According to transition-state theory on optB88-vdW//r2SCAN+rVV10, the reaction [C2H2N3]* + HfCl4 → Cl* + [C2H2N3]HfCl3 at a full inhibitor layer of 1,2,4-triazole (bound by triazole + OH* → C2H2N3* + H2O; 3.4 per nm²) on amorphous SiO2 with 4.1 OH/nm² (10 Pa gas pressure, 1.45 nm² cell) (remark: not checked against measurements; an unconfirmed saddle; one patch of a glass that a learned potential made; the slab has a lower form; with estimated vibrations) has a log10(r_net / s⁻¹) per site at 150 °C, competing reactions neglected of -7.4, a log10(r_net / s⁻¹) per site at 250 °C, competing reactions neglected of -3.5 and a log10(r_net / s⁻¹) per site at 350 °C, competing reactions neglected of -2.2.